Simulation summary

Si, Ge-vacancy complex (Ge_Si–v_Si), charge +1, spin 1/2, about Cs symmetry, nucleus: Si with 4 Si at 2.35 to 2.36 Å, 3.84 Å from the atom with the most spin, mean of 2 alike; HSE06 hybrid DFT (remark: sensitive to the k-mesh); net spin on the atom (in its Voronoi cell) 0.036 electrons; net s spin on the atom (in its PAW sphere) 0.003 electrons; net p spin on the atom (in its PAW sphere) 0.013 electrons; net d spin on the atom (in its PAW sphere) 0.001 electrons
4H-SiC, Ti interstitial defect (Tiᵢ), 4H polytype, charge +1, spin 3/2, about C3v symmetry, nucleus: Si with 4 C at 1.79 to 1.98 Å and 1 Ti at 2.22 Å, 2.22 Å from the atom with the most spin, mean of 3 alike; DD-PBE0 on HSE06 geometries; net spin on the atom (in its Voronoi cell) 0.083 electrons